Calculated properties

SrMgAuGa₂ [Imm2, no. 44]; r²SCAN; resistivity × MFP, worst axis: 16.0 ×10⁻¹⁶ Ω m²
Y₂NiPd [Pmc2₁, no. 26]; r²SCAN; unscreened intraband plasma energy: 3.61 eV; unscreened plasma energy (minimum over polarisation directions): 2.90 eV; energy of the lowest plasmon mode: 12.17 eV; −ε′/ε″ (633 nm): 0.15; opaque-surface solar absorptance α_sol: 41 %; fraction of daylight transmitted by a 10-nm-thick film: 27 %
LaBiSe₃ [P2₁/m, no. 11]; r2SCAN+rVV10; second-order elastic constant C11: 77.9 GPa; second-order elastic constant C12: 37.0 GPa; second-order elastic constant C13: 44.0 GPa; second-order elastic constant C22: 99.8 GPa; second-order elastic constant C23: 38.7 GPa; second-order elastic constant C33: 97.1 GPa
Ca₃AuSn₃Bi₂ [P-62m, no. 189]; r2SCAN+rVV10; zz component of the Bi electric-field-gradient tensor in its principal axis system: -65.0 ×10²¹ V/m²; asymmetry parameter of the electric field gradient at Bi: 0.00; Bi quadrupolar coupling magnitude: 663 MHz; position of the highest-frequency peak in the bismuth NQR spectrum: 111 MHz
Ti₂SeS₃ [Pm, no. 6]; r2SCAN+rVV10; ⟨V_Bader⟩(Ti): 8.9 Å3; ⟨V_Bader⟩(Se): 27.4 Å3; ⟨V_Bader⟩(S): 25.1 Å3
Ba₄In₂Te₂Se₅ [P4/mbm, no. 127]; r2SCAN+SOC; magnitude of the valence-band spin splitting: 0.00 meV; k-linear spin-splitting coefficient of the valence band: 0.00 eV Å; spin-orbit-induced spin splitting in the conduction band: 0.00 meV; spin-splitting parameter α of the conduction band: 0.00 eV Å
Cs₂Pa₂Se₅ [Cmce, no. 64]; r2SCAN+rVV10; occupied Se 4p band centre relative to the VBM: -3.11 eV
La₃NiGa₃Ge₂ [P-62m, no. 189]; r²SCAN; R(450 nm): 56 %; R(550 nm): 54 %; R(633 nm): 56 %; R(650 nm): 55 %
MgRh3Zn2 [P4/mmm]; r²SCAN; Rh 4d PDOS per atom integrated over occupied states: 8.7; occupied Rh 4d band centre relative to EF: -1.83 eV; Zn 3d PDOS per atom integrated over occupied states: 10; occupied Zn 3d band centre relative to EF: -6.67 eV
C₉H₁₄Br₂O₂ [P-1, no. 2]; r2SCAN+rVV10; formation energy from the elements: -0.2 eV/atom
Sr₂MnN₃ [P-1, no. 2]; r²SCAN; bulk modulus B: 94 GPa
Y4Ni3C5 [C2/m]; r²SCAN; atomic volume: 15 Å³/atom
C30H22Co2N4O10 [P-1]; HSE; calculated direct gap Eg^dir: 3.25 eV
RbHSeO₄ [P2₁2₁2₁, no. 19]; r²SCAN; zz component of the Rb electric-field-gradient tensor in its principal axis system: 2.41 ×10²¹ V/m²; asymmetry parameter of the electric field gradient at Rb: 0.82; Rb quadrupolar coupling magnitude: 7.79 MHz; position of the highest-frequency peak in the rubidium NQR spectrum: 4.32 MHz; zz component of the H electric-field-gradient tensor in its principal axis system: 2.28 ×10²¹ V/m²; asymmetry parameter of the electric field gradient at H: 0.16
Ni5RhPt6 [Immm]; r²SCAN; orbital-resolved DOS at EF for Ni 3d (eV⁻¹ per Ni atom): 1.04; orbital-resolved DOS at EF for Rh 4d (eV⁻¹ per Rh atom): 1.05; orbital-resolved DOS at EF for Pt 5d (eV⁻¹ per Pt atom): 0.54
CeCoGa [C2/m, no. 12]; r²SCAN; calculated band-gap energy: 0.0 eV